Computed values

When trigonal Ca1 H8 Mg2 Ru1 [P3̄m1, No. 164] is calculated with r²SCAN, the electron occupation of the 4d subshell per ruthenium atom is 7.9, the mean energy of the filled ruthenium 4d states measured from the valence band edge is -1.77 eV, the electron occupation of the 1s subshell per hydrogen atom is 1.4 and the mean energy of the filled hydrogen 1s states measured from the valence band edge is -3.00 eV. We ran r²SCAN+rVV10 on tetragonal Ba2 Ge2 Ir1 Rh1 [P4̄m2, No. 115] and found that its electron occupation of the 4s subshell per germanium atom is 1.6, its DOS-weighted average of E − EF over occupied Ge 4s states is -8.88 eV, its electron occupation of the 4p subshell per germanium atom is 3.2 and its DOS-weighted average of E − EF over occupied Ge 4p states is -3.21 eV. When triclinic Au2 K2 S4 Sn1 [P1̄, No. 2] is calculated with r²SCAN+rVV10, the electron occupation of the 5p subshell per tin atom is 2.0, the electron occupation of the 3p subshell per sulfur atom is 4.8 and the mean energy of the filled sulfur 3p states measured from the valence band edge is -2.38 eV. We ran r²SCAN on monoclinic Ag5 F2 Se2 [C2/m, No. 12] and found that its electron occupation of the 4d subshell per silver atom is 9.8, its DOS-weighted average of E − EF over occupied Ag 4d states is -3.57 eV, its electron occupation of the 4p subshell per selenium atom is 4.7, its DOS-weighted average of E − EF over occupied Se 4p states is -3.21 eV, its electron occupation of the 2p subshell per fluorine atom is 5.7 and its DOS-weighted average of E − EF over occupied F 2p states is -4.33 eV. When orthorhombic Ag5 In5 Sr2 [Pmmm, No. 47] is calculated with r²SCAN, the electron occupation of the 4d subshell per silver atom is 9.8, the DOS-weighted average of E − EF over occupied Ag 4d states is -5.10 eV, the electron occupation of the 5s subshell per indium atom is 1.2, the DOS-weighted average of E − EF over occupied In 5s states is -5.77 eV, the electron occupation of the 5p subshell per indium atom is 2.6 and the DOS-weighted average of E − EF over occupied In 5p states is -2.75 eV. When hexagonal Al1 Ta2 Zn3 [P6₃/mmc, No. 194] is calculated with r²SCAN, the electron occupation of the 5d subshell per tantalum atom is 4.4, the DOS-weighted average of E − EF over occupied Ta 5d states is -1.72 eV, the electron occupation of the 3d subshell per zinc atom is 9.9, the DOS-weighted average of E − EF over occupied Zn 3d states is -7.64 eV, the electron occupation of the 3p subshell per aluminum atom is 3.1 and the DOS-weighted average of E − EF over occupied Al 3p states is -3.72 eV. When Ni13Al4Sb2Si2O28 [C2/m] is calculated with r²SCAN+U, the electron occupation of the 5p subshell per antimony atom is 1.1, the mean energy of the filled antimony 5p states measured from the valence band edge is -5.24 eV, the electron occupation of the 3p subshell per silicon atom is 0.9, the mean energy of the filled silicon 3p states measured from the valence band edge is -5.27 eV, the electron occupation of the 2p subshell per oxygen atom is 5.2 and the mean energy of the filled oxygen 2p states measured from the valence band edge is -3.49 eV. When MgPd3As2 [C2/m] is calculated with r²SCAN, the electron occupation of the 4d subshell per palladium atom is 9.2, the DOS-weighted average of E − EF over occupied Pd 4d states is -3.47 eV, the electron occupation of the 4s subshell per arsenic atom is 1.7, the DOS-weighted average of E − EF over occupied As 4s states is -11.72 eV, the electron occupation of the 4p subshell per arsenic atom is 3.8 and the DOS-weighted average of E − EF over occupied As 4p states is -4.16 eV. We ran r²SCAN+rVV10 on triclinic C₅H₉ClI₅N₅O [P1̄, No. 2] and found that its electron occupation of the 2p subshell per carbon atom is 2.1, its mean energy of the filled carbon 2p states measured from the valence band edge is -6.94 eV, its electron occupation of the 1s subshell per hydrogen atom is 0.4, its mean energy of the filled hydrogen 1s states measured from the valence band edge is -8.21 eV, its electron occupation of the 2p subshell per oxygen atom is 5.0 and its mean energy of the filled oxygen 2p states measured from the valence band edge is -5.25 eV. When triclinic C₁₆H₁₈OS [P1̄, No. 2] is calculated with r²SCAN+rVV10, the electron occupation of the 2p subshell per carbon atom is 2.9, the mean energy of the filled carbon 2p states measured from the valence band edge is -4.62 eV, the electron occupation of the 1s subshell per hydrogen atom is 0.7, the mean energy of the filled hydrogen 1s states measured from the valence band edge is -5.52 eV, the electron occupation of the 2p subshell per oxygen atom is 4.8 and the mean energy of the filled oxygen 2p states measured from the valence band edge is -2.73 eV. When orthorhombic Ir1 Ni1 Y2 Zn1 [Imm2, No. 44] is calculated with r²SCAN, the electron occupation of the 3d subshell per zinc atom is 9.9 and the DOS-weighted average of E − EF over occupied Zn 3d states is -7.29 eV. When monoclinic S6 Sb1 Tl5 [C2/m, No. 12] is calculated with r²SCAN+rVV10, the electron occupation of the 3p subshell per sulfur atom is 4.6 and the mean energy of the filled sulfur 3p states measured from the valence band edge is -2.91 eV. When monoclinic C6 Nb5 Ti1 [C2/m, No. 12] is calculated with r²SCAN, the electron occupation of the 3d subshell per titanium atom is 2.7, the DOS-weighted average of E − EF over occupied Ti 3d states is -3.81 eV, the electron occupation of the 4d subshell per niobium atom is 3.9, the electron occupation of the 2p subshell per carbon atom is 3.3 and the DOS-weighted average of E − EF over occupied C 2p states is -4.35 eV. We ran r²SCAN on tetragonal La2 N2 S2 Zr1 [I4/mmm, No. 139] and found that its electron occupation of the 2p subshell per nitrogen atom is 4.1, its mean energy of the filled nitrogen 2p states measured from the valence band edge is -2.33 eV, its electron occupation of the 3p subshell per sulfur atom is 4.7 and its mean energy of the filled sulfur 3p states measured from the valence band edge is -2.94 eV. We ran r²SCAN+rVV10 on orthorhombic Br3 Pb1 Rb1 [Cmcm, No. 63] and found that its electron occupation of the 4p subshell per rubidium atom is 6.0, its mean energy of the filled rubidium 4p states measured from the valence band edge is -9.73 eV, its electron occupation of the 6s subshell per lead atom is 2.0, its mean energy of the filled lead 6s states measured from the valence band edge is -6.50 eV, its electron occupation of the 6p subshell per lead atom is 1.4 and its electron occupation of the 4p subshell per bromine atom is 5.5. When cubic Nd1 Tl1 [Pm3̄m, No. 221] is calculated with r²SCAN, the electron occupation of the 5d subshell per neodymium atom is 2.2, the DOS-weighted average of E − EF over occupied Nd 5d states is -1.73 eV, the electron occupation of the 6s subshell per thallium atom is 1.4, the DOS-weighted average of E − EF over occupied Tl 6s states is -6.76 eV, the electron occupation of the 6p subshell per thallium atom is 2.0 and the DOS-weighted average of E − EF over occupied Tl 6p states is -1.61 eV. We ran r²SCAN+U on triclinic Mn3 O14 P4 [P1̄, No. 2] and found that its electron occupation of the 3d subshell per manganese atom is 5.0, its mean energy of the filled manganese 3d states measured from the valence band edge is -3.98 eV, its electron occupation of the 3p subshell per phosphorus atom is 1.1, its mean energy of the filled phosphorus 3p states measured from the valence band edge is -6.85 eV, its electron occupation of the 2p subshell per oxygen atom is 5.0 and its mean energy of the filled oxygen 2p states measured from the valence band edge is -4.51 eV. When orthorhombic Ce1 Mg2 N4 Ti1 [Pmn2₁, No. 31] is calculated with r²SCAN, the electron occupation of the 2p subshell per nitrogen atom is 4.3 and the mean energy of the filled nitrogen 2p states measured from the valence band edge is -1.94 eV. We ran r²SCAN on trigonal Ge4 O9 Pb1 [P321, No. 150] and found that its electron occupation of the 6s subshell per lead atom is 1.9, its mean energy of the filled lead 6s states measured from the valence band edge is -5.04 eV, its electron occupation of the 6p subshell per lead atom is 0.7, its mean energy of the filled lead 6p states measured from the valence band edge is -2.57 eV, its electron occupation of the 4s subshell per germanium atom is 0.6 and its mean energy of the filled germanium 4s states measured from the valence band edge is -7.20 eV. When monoclinic C₈H₁₃F₂N₃O₃S [P2₁, No. 4] is calculated with r²SCAN+rVV10, the electron occupation of the 2p subshell per carbon atom is 2.5, the mean energy of the filled carbon 2p states measured from the valence band edge is -5.96 eV, the electron occupation of the 1s subshell per hydrogen atom is 0.6, the mean energy of the filled hydrogen 1s states measured from the valence band edge is -6.46 eV, the electron occupation of the 2p subshell per oxygen atom is 4.6 and the mean energy of the filled oxygen 2p states measured from the valence band edge is -4.00 eV. We ran r²SCAN on orthorhombic Au1 Mn5 Pd6 [Immm, No. 71] and found that its electron occupation of the 3d subshell per manganese atom is 5.4, its DOS-weighted average of E − EF over occupied Mn 3d states is -3.37 eV, its electron occupation of the 4d subshell per palladium atom is 9.4, its DOS-weighted average of E − EF over occupied Pd 4d states is -3.10 eV, its electron occupation of the 5d subshell per gold atom is 9.7 and its DOS-weighted average of E − EF over occupied Au 5d states is -4.63 eV. When orthorhombic Co1 Ga1 Ru1 Y2 [Imm2, No. 44] is calculated with r²SCAN, the electron occupation of the 4d subshell per yttrium atom is 2.0, the DOS-weighted average of E − EF over occupied Y 4d states is -2.16 eV, the electron occupation of the 3d subshell per cobalt atom is 7.8, the DOS-weighted average of E − EF over occupied Co 3d states is -2.13 eV, the electron occupation of the 4d subshell per ruthenium atom is 7.5 and the DOS-weighted average of E − EF over occupied Ru 4d states is -2.15 eV. We ran r²SCAN on orthorhombic O3 Pb1 Ti1 [Imma, No. 74] and found that its electron occupation of the 2p subshell per oxygen atom is 4.9 and its mean energy of the filled oxygen 2p states measured from the valence band edge is -2.73 eV. When tetragonal Cr1 K2 N4 P1 [I4̄, No. 82] is calculated with r²SCAN, the electron occupation of the 3p subshell per potassium atom is 6.0, the DOS-weighted average of E − EF over occupied K 3p states is -14.67 eV, the electron occupation of the 3d subshell per chromium atom is 4.4, the DOS-weighted average of E − EF over occupied Cr 3d states is -4.36 eV, the electron occupation of the 3p subshell per phosphorus atom is 1.1 and the DOS-weighted average of E − EF over occupied P 3p states is -6.56 eV.